DFT results

DFT-PBEsol run on Ge₅Si₄Sn (I4̄), neutral Ge vacancy (V_Ge) (next to 4 Si), 40-atom host supercell, chemical potentials taken from the elemental phases finished: energy of formation = 3.41 eV
PW91 run on La₂MgNi₂ (P4/mbm), neutral Ni vacancy (V_Ni), 30-atom host supercell, chemical potentials taken from the elemental phases (remark: doubtful: it includes the strain energy of another functional's geometry) finished: energy of formation = 0.59 eV
RPBE run on IrO₄Rh (Cmmm), neutral O vacancy (V_O) (next to 2 Ir and 1 Rh), 24-atom host supercell, chemical potentials taken from the elemental phases (remark: doubtful: it includes the strain energy of another functional's geometry) finished: energy of formation = 2.57 eV
DFT-PBE run on GeN₈Si₅ (Pm), neutral Si vacancy (V_Si) (site 5 of 5), 28-atom host supercell, chemical potentials taken from the elemental phases finished: energy of formation = 11.10 eV
SevenNet-0 (machine-learned potential) run on Co₃FeMnNi₃ (R3̄m), neutral Co-on-Fe antisite (Co_Fe), 32-atom host supercell, chemical potentials taken from the elemental phases finished: energy of formation = 0.28 eV
DFT-PBE run on shandite-type Ni₃S₂Sn₂, neutral S vacancy (V_S), 28-atom host supercell, chemical potentials taken from the elemental phases finished: energy of formation = 1.97 eV
DFT-PBEsol run on C₄HfZr₃ (P4/mmm), neutral C vacancy (V_C) (next to 6 Zr), 32-atom host supercell, chemical potentials taken from the elemental phases finished: energy of formation = 1.25 eV
DFT (LDA) run on AlAsGaSb (R3m), neutral Al interstitial (Alᵢ), 28-atom host supercell, chemical potentials taken from the elemental phases (remark: doubtful: it includes the strain energy of another functional's geometry) finished: energy of formation = 1.80 eV
PBE+D3(BJ) run on kochkarite (Bi₄PbTe₇) (P3̄m1), neutral Bi-on-Te antisite (Bi_Te) (site 3 of 4), 36-atom host supercell, chemical potentials taken from the elemental phases finished: energy of formation = 0.91 eV
SevenNet-0 (machine-learned potential) run on GeO₄Ti (Cmmm), neutral Ge-on-Ti antisite (Ge_Ti), 24-atom host supercell, chemical potentials taken from the elemental phases finished: energy of formation = 4.53 eV
DFT-r2SCAN run on chalcopyrite AgInSe2 (I-42d), neutral In vacancy, 32-atom cell, from the pure elements finished: energy of formation = 4.02 eV
DFT-r2SCAN run on GeSiSn₂ (P3m1), neutral Sn vacancy (V_Sn) (next to 1 Ge and 3 Sn), 32-atom host supercell, chemical potentials taken from the elemental phases finished: energy of formation = 1.11 eV
DFT (LDA) run on MoNbSe₄ (P6̄m2), neutral Se vacancy (V_Se) (next to 3 Mo), 24-atom host supercell, chemical potentials taken from the elemental phases (remark: doubtful: it includes the strain energy of another functional's geometry) finished: energy of formation = 3.61 eV
PW91 run on BiCuOTe (P4/nmm), neutral O vacancy (V_O), 32-atom host supercell, chemical potentials taken from the elemental phases (remark: doubtful: it includes the strain energy of another functional's geometry) finished: energy of formation = 3.15 eV
DFT-r2SCAN run on Mg2GaAl3O8 (R-3m), neutral Al-on-Mg antisite, 28-atom cell, from the pure elements finished: energy of formation = 2.70 eV
DFT-PBE run on GaInSb₂ (P4̄m2), neutral Sb vacancy (V_Sb) (next to 4 In), 24-atom host supercell, chemical potentials taken from the elemental phases finished: energy of formation = 1.80 eV